According to MACE-MPA-0 (machine-learned potential), PtGe2 (space group Fm-3m, No. 225) has a G_Hill of 29.26 GPa, a polycrystalline Young's modulus (Hill) of 81.14 GPa, an elastic stiffness coefficient c11 of 158.6 GPa, an elastic stiffness coefficient c12 of 99.74 GPa, an elastic stiffness coefficient c44 of 29.14 GPa and a VRH Poisson's ratio of 0.387.
According to DFT-PBEsol, VHfSi2O7 (space group C2, No. 5) has a G_Hill of 67.82 GPa, a polycrystalline Young's modulus (Hill) of 178.4 GPa, a maximum site-projected spin moment of 2.284 μB, a VRH Poisson's ratio of 0.315, a v_L (polycrystal) of 6.936 km s⁻¹ and an isotropic aggregate V_S of 3.605 km s⁻¹.
At the rVV10 level, ZnMnSe2 (space group P-4m2, No. 115) (remark: not the ground state) shows a G_Hill of 14.67 GPa, a polycrystalline Young's modulus (Hill) of 37.15 GPa, an elastic stiffness coefficient c11 of 64.51 GPa, an elastic stiffness coefficient c12 of 20.31 GPa, an elastic stiffness coefficient c13 of 19.14 GPa and an elastic stiffness coefficient c33 of 23.83 GPa.
According to SevenNet-0 (machine-learned potential), NiMgP (space group P-6m2, No. 187) has a G_Hill of 30.32 GPa, a polycrystalline Young's modulus (Hill) of 84.27 GPa, an elastic stiffness coefficient c11 of 246.9 GPa, an elastic stiffness coefficient c12 of 186.8 GPa, an elastic stiffness coefficient c13 of 73.55 GPa and an elastic stiffness coefficient c33 of 124.9 GPa.
At the SevenNet-l3i5 (machine-learned potential) level, MgCd2S2Te (space group I-4m2, No. 119) shows a G_Hill of 15.14 GPa, a polycrystalline Young's modulus (Hill) of 40.89 GPa, an elastic stiffness coefficient c11 of 69.12 GPa, an elastic stiffness coefficient c12 of 28.68 GPa, an elastic stiffness coefficient c13 of 39.58 GPa and an elastic stiffness coefficient c33 of 57.73 GPa.
According to SevenNet-l3i5 (machine-learned potential), Al3CuTi4 (space group P3m1, No. 156) has a G_Hill of 18.54 GPa, a polycrystalline Young's modulus (Hill) of 52.44 GPa, an elastic stiffness coefficient c11 of 112.5 GPa, an elastic stiffness coefficient c12 of 94.61 GPa, an elastic stiffness coefficient c13 of 87.30 GPa and an elastic stiffness coefficient c33 of 157.6 GPa.
At the DFT-PBEsol level, Mg2HgSn (space group Fm-3m) shows a G_Hill of 20.06 GPa, a polycrystalline Young's modulus (Hill) of 53.14 GPa, an elastic stiffness coefficient c11 of 84.94 GPa, an elastic stiffness coefficient c12 of 33.28 GPa, an elastic stiffness coefficient c44 of 16.92 GPa and a VRH Poisson's ratio of 0.325.
According to MACE-MPA-0 (machine-learned potential), Zr6WPt (space group I4/mmm) has a G_Hill of 41.31 GPa, a polycrystalline Young's modulus (Hill) of 111.8 GPa, an elastic stiffness coefficient c11 of 181.6 GPa, an elastic stiffness coefficient c12 of 105.3 GPa, an elastic stiffness coefficient c13 of 111.5 GPa and an elastic stiffness coefficient c33 of 137.8 GPa.
According to EAM (force field), Ni5Co (space group P-6m2, No. 187) has a G_Hill of 72.56 GPa, a polycrystalline Young's modulus (Hill) of 189.5 GPa, an elastic stiffness coefficient c11 of 297.2 GPa, an elastic stiffness coefficient c12 of 141.8 GPa, an elastic stiffness coefficient c13 of 83.93 GPa and an elastic stiffness coefficient c33 of 262.8 GPa.
According to PET-OMAD-S (machine-learned potential), InGa4P4Sb (space group R3m) has a G_Hill of 31.20 GPa, a polycrystalline Young's modulus (Hill) of 81.00 GPa, an elastic stiffness coefficient c11 of 108.1 GPa, an elastic stiffness coefficient c12 of 45.41 GPa, an elastic stiffness coefficient c13 of 40.44 GPa and an elastic stiffness coefficient c33 of 135.1 GPa.
At the PET-OMat-S+D3(BJ) (machine-learned potential) level, WSc2Ba3O9 (space group P-3m1, No. 164) shows a G_Hill of 82.09 GPa, a polycrystalline Young's modulus (Hill) of 203.8 GPa, an elastic stiffness coefficient c11 of 242.1 GPa, an elastic stiffness coefficient c12 of 77.32 GPa, an elastic stiffness coefficient c13 of 73.34 GPa and an elastic stiffness coefficient c33 of 248.9 GPa.
At the PET-OMat-S (machine-learned potential) level, AlLaSeS (space group Pm, No. 6) shows a G_Hill of 33.50 GPa, a polycrystalline Young's modulus (Hill) of 82.34 GPa, a highest Γ-point phonon frequency of the simulation cell of 366.3 cm⁻¹, a VRH Poisson's ratio of 0.229, a v_L (polycrystal) of 4.410 km s⁻¹ and an isotropic aggregate V_S of 2.615 km s⁻¹.
At the PET-OMAD-S (machine-learned potential) level, ordered In0.5Ga0.5S (space group Pmn21, No. 31) shows a G_Hill of 22.28 GPa, a polycrystalline Young's modulus (Hill) of 54.06 GPa, a highest Γ-point phonon frequency of the simulation cell of 355.2 cm⁻¹, a formation energy referenced to the Pnnm phases of InS and GaS of 9.929 meV/atom, a VRH Poisson's ratio of 0.213 and a v_L (polycrystal) of 3.566 km s⁻¹.
At the SevenNet-0 (machine-learned potential) level, PtPd5 (space group Cmmm, No. 65) shows a G_Hill of 46.31 GPa, a polycrystalline Young's modulus (Hill) of 127.3 GPa, a VRH Poisson's ratio of 0.374, a v_L (polycrystal) of 4.208 km s⁻¹, an isotropic aggregate V_S of 1.887 km s⁻¹ and a Debye characteristic temperature from elastic data of 254.3 K.
According to SevenNet-0+D3(BJ) (machine-learned potential), Ta2NbSe6H3 (space group Cm) has a G_Hill of 16.45 GPa, a polycrystalline Young's modulus (Hill) of 45.92 GPa, a highest Γ-point phonon frequency of the simulation cell of 1180 cm⁻¹, a formation energy referenced to the R3m phases of TaSe2H and NbSe2H of -4.923 meV/atom and a VRH Poisson's ratio of 0.396.
According to DFT-PBEsol, Y2MgGeO6 (space group R-3, No. 148) has a G_Hill of 63.23 GPa, a polycrystalline Young's modulus (Hill) of 164.5 GPa, an elastic stiffness coefficient c11 of 280.2 GPa, an elastic stiffness coefficient c12 of 123.1 GPa and an elastic stiffness coefficient c13 of 51.93 GPa.